{"formula": "a-SiO₂ (4.1 OH/nm²)", "case": "HfCl4 adsorbed on a full inhibitor layer of trimethoxy(propyl)silane (bound by Si(nPr)(OMe)3 + H* → SiC5H13O2* + CH4O; 2.8 per nm²), less one molecule per cell,, in-plane cell area 1.45 nm²", "xc": "transition-state theory on HSE06-D3(BJ)//r²SCAN+rVV10", "remark": "not checked against measurements; one patch of a glass that a learned potential made; the slab has a lower form; with estimated vibrations", "Arrhenius activation energy of molecular desorption (250 °C) [eV]": 1.37, "log10 of the rate constant of molecular desorption in s⁻¹ (150 °C)": 1.3, "log10 of the rate constant of molecular desorption in s⁻¹ (250 °C)": 4.4, "log10 of the rate constant of molecular desorption in s⁻¹ (350 °C)": 6.5}